Cs2ThI6 (cesium thorium iodide), slab model of the (111) surface, ~14 Å thick, indexed on the ordered crystal's axes, outermost I replaced by Br; HSE12; ionization potential: 6.56 eV
Cd2IP3 (0 1 0) surface (space group C2/c, monoclinic), thickness t = 9.3 Å; hybrid DFT (HSE06); ionization potential: 4.81 eV
YGaSe2 (yttrium gallium selenide) (space group R-3m, rhombohedral), (11-20) face, thickness t = 4.0 Å; hybrid DFT (HSE06); ionization potential: 5.54 eV
12H-CdI2 (space group P-3m1, trigonal), two-dimensional crystal, 2 ML; r2SCAN+D3(BJ); ionization potential: 6.61 eV
Bi2SSe2, two-dimensional crystal; DFT-PBEsol (remark: doubtful); ionization potential: 6.34 eV
Ga5N2P3 (1 0 0) surface (space group Imm2, orthorhombic), thickness t = 3.6 Å; DFT (r2SCAN); ionization potential: 5.98 eV
AgH3NBr (space group P21/m), (010) surface, 14.8 Å film; hybrid DFT (HSE06); ionization potential: 6.04 eV
cubic F6GeK2 (1 1 0) surface, thickness t = 11.6 Å; DFT (r2SCAN); ionization potential: 9.07 eV
YInGaN3, (100) film, about 11 Å thick (on the ordered crystal's own axes), with P for the outermost N; HISS (remark: doubtful: this k-mesh is coarse for a metal); ionization potential: 6.07 eV
MgBe2N2 (space group P-3m1), (10-11) surface, 11.4 Å film; DFT-PBEsol; ionization potential: 4.06 eV
Rb2KCoH6 (space group Fm-3m), (110) surface, 11.7 Å film; hybrid DFT (HSE06); ionization potential: 4.38 eV
AgGeP3Si (0 1 0) surface (space group Cm, monoclinic), thickness t = 3.8 Å; r2SCAN+SOC; ionization potential: 5.43 eV
BaGaSnH (barium gallium tin hydride) (space group P3m1, trigonal), (11-20) face, thickness t = 11.3 Å; r2SCAN+SOC; ionization potential: 3.81 eV
Rb4SSe (11-20) surface (space group R-3m, rhombohedral), thickness t = 11.0 Å; DFT-PBEsol; ionization potential: 3.33 eV
Cs2MgCl4 (space group I4/mmm), (100) surface, 12.6 Å film; MVS; ionization potential: 6.15 eV
ZnBi2F8 (zinc bismuth fluoride) (space group C2/m, monoclinic), (0 1 0) face, thickness t = 11.0 Å; DFT-PBEsol; ionization potential: 7.64 eV
SnZrS3 (tin zirconium sulfide) (space group Pnma, orthorhombic), (0 1 0) face, thickness t = 5.5 Å; DFT (r2SCAN); ionization potential: 6.02 eV
CaMnCl6 (calcium manganese chloride) (space group C2, monoclinic), two-dimensional crystal, layer number N = 1; r2SCAN+rVV10; ionization potential: 8.15 eV
InAlS2 (indium aluminum sulfide) (space group C2/m, monoclinic), (1 1 0) face, thickness t = 5.1 Å; hybrid DFT (HSE06); ionization potential: 5.83 eV
BrCa4IN2 (11-20) surface (space group R-3m, rhombohedral), thickness t = 5.6 Å; rev-vdW-DF2; ionization potential: 3.34 eV
Li2SrGeS4 (space group I-42m), (100) surface, 6.5 Å film; DFT (r2SCAN); ionization potential: 6.87 eV
Li2O (lithium oxide) (space group P42/mnm, tetragonal), (1 0 0) face, thickness t = 10.7 Å; TASK; ionization potential: 3.00 eV
Li3NbO4 (lithium niobium oxide) (space group I4/mmm, tetragonal), (1 0 0) face, thickness t = 4.1 Å; DFT (r2SCAN); ionization potential: 6.15 eV
Pb4SnSe2Te3 (space group Cm), (010) surface, 4.4 Å film; HSEsol; ionization potential: 5.13 eV
Cs2BaI4 (cesium barium iodide) (space group C2/m, monoclinic), (1 0 0) face, thickness t = 13.4 Å; hybrid DFT (HSE06); ionization potential: 6.22 eV
YNbO4 (yttrium niobium oxide) (space group P2/c, monoclinic), (0 1 0) face, thickness t = 5.4 Å; hybrid DFT (HSE06); ionization potential: 8.10 eV
B2NP (1 0 0) surface (space group P-4m2, tetragonal), thickness t = 7.2 Å; DFT (r2SCAN); ionization potential: 4.96 eV
Ag2AuSe4Si (1 0 0) surface (space group I-42m, tetragonal), thickness t = 11.5 Å; BEEF-vdW; ionization potential: 5.96 eV
Sn2Ge3Te5 (space group Cm), (010) surface, 8.5 Å film; HISS; ionization potential: 4.87 eV
Cd2HgS2Te (1 0 0) surface (space group I-4m2, tetragonal), thickness t = 4.3 Å; DFT-PBEsol; ionization potential: 5.31 eV
Zn2HfO4 (zinc hafnium oxide) (space group Pbam, orthorhombic), (0 1 0) face, thickness t = 14.4 Å; DFT (r2SCAN); ionization potential: 6.14 eV
AgHg2AlS4 (silver mercury aluminum sulfide) (space group I-42m, tetragonal), (1 0 0) face, thickness t = 14.4 Å; DFT (LDA); ionization potential: 6.27 eV